First-principles data

RbC8 (Fddd), +2.4% uniaxial strain along [010], other dimensions held | r2SCAN (remark: doubtful) | density of states within about 0.4 eV of the Fermi level 0.179 states/eV per atom | energy relative to the unstrained cell 13.41 meV/atom
Zr2TiN3 (P21/m), +2% biaxial strain in (010), no Poisson relaxation | PBEsol | density of states within about 0.4 eV of the Fermi level 0.381 states/eV per atom | energy relative to the unstrained cell 16.33 meV/atom | mean in-plane stress, positive in tension 11.52 GPa
PdNiSi2 (Pmm2), -0.75% axial strain in the [001] direction | PBE (remark: doubtful) | density of states within about 0.4 eV of the Fermi level 0.291 states/eV per atom | energy relative to the unstrained cell 0.477 meV/atom | uniaxial stress, positive in tension -1.736 GPa
In3N2P (P3m1) | optB86b-vdW | density of states within about 0.4 eV of the Fermi level 0.076 states/eV per atom
Hf8Si7Ge (C2/m) | PBEsol | density of states within about 0.4 eV of the Fermi level 0.452 states/eV per atom
Mo3AlC2 MAX phase, (0001) plane strained biaxially by +2.4% | PBEsol | density of states within about 0.4 eV of the Fermi level 0.718 states/eV per atom | energy relative to the unstrained cell 16.59 meV/atom | mean in-plane stress, positive in tension 8.488 GPa
Nb4Ir3P8 (P-4m2) | PBE | density of states within about 0.4 eV of the Fermi level 0.443 states/eV per atom
Fe7Pt8Ni (Cmmm) | PBEsol | density of states within about 0.4 eV of the Fermi level 0.876 states/eV per atom | spin polarisation near the Fermi level -32.96 % | largest spin moment on one atom 2.901 μB